Calculated properties

K3LuCl6 (R-3, #148) | r2SCAN+rVV10 | me*: 0.53 mₑ
LiAm(CO3)2 (C2/c) | r²SCAN | me*: 19.00 mₑ
Cs3PmDy2Te6 (C2/m, #12) | r2SCAN+rVV10 | me*: 0.46 mₑ
Rb3OsO4(OH)2 (P21/m) | r²SCAN | me*: 31.00 mₑ
MnFe7(PO4)8 (Pm, #6) | r2SCAN+U | me*: 14.00 mₑ
PmLuSe3 (Cmcm, #63) | r2SCAN+rVV10 | me*: 0.55 mₑ
C7H4BClF3KO (P21/c, #14) | r2SCAN+rVV10 | me*: 19.00 mₑ
Ca2Al2Se5 (P-3m1, #164) | r2SCAN+rVV10 | me*: 0.24 mₑ
In2SiO5 (Pnnm, #58) | r²SCAN | me*: 0.36 mₑ
Tl3Ho2PuS6 (C2/m, #12) | r2SCAN+rVV10 | me*: 18.00 mₑ
C13H16O2 (P-1, #2) | r2SCAN+rVV10 | me*: 16.00 mₑ
Na2Ta2(P2O7)3 (P63/m, #176) | r²SCAN | me*: 2.10 mₑ
AgInAl4Se8 (C2) | r2SCAN+rVV10 | me*: 0.25 mₑ
NaTlMnBr4 (P21/m, #11) | r2SCAN+U+rVV10 | me*: 1.70 mₑ
natisite-type Na2TiGeO5 | r²SCAN | me*: 4.60 mₑ
MnTiVSe2S2 (Cm, #8) | r²SCAN | me*: 1.70 mₑ
ZnGaAlSe4 (I-4, #82) | r²SCAN | me*: 0.20 mₑ
InAlWO6 (P-31c, #163) | r²SCAN | me*: 1.10 mₑ
Sb4O2S3 (P-1, #2) | r2SCAN+rVV10 | me*: 0.70 mₑ
KNa3TcO5 (C2/m, #12) | r²SCAN | me*: 7.20 mₑ
C6H12N4OS (P-1, #2) | r2SCAN+rVV10 | me*: 6.10 mₑ
LiCl5 (Cm, #8) | r2SCAN+rVV10 | me*: 1.30 mₑ
K3CeP2 (Ibam) | r2SCAN+rVV10 | me*: 0.79 mₑ
GdScH2Cl4 (P-6m2) | r2SCAN+rVV10 | me*: 4.00 mₑ
CsTiSn2Cl8 (P-1, #2) | r2SCAN+U+rVV10 | me*: 9.80 mₑ
KBa2Br5 (Immm, #71) | r2SCAN+rVV10 | me*: 0.41 mₑ
Ba2BiMnS5 (Cmc21, #36) | r2SCAN+rVV10 | me*: 1.60 mₑ
CsKB2Br8 (P-3, #147) | r2SCAN+rVV10 | me*: 1.70 mₑ
BiBO3 (R-3c, #167) | r²SCAN | me*: 0.88 mₑ
Ba4B2ON4 (Cmce, #64) | r²SCAN | me*: 1.30 mₑ
Na2Ca2ReO6 (C2/m, #12) | r²SCAN | me*: 5.10 mₑ
CuGaIBr3 (P1, #1) | r2SCAN+rVV10 | me*: 0.48 mₑ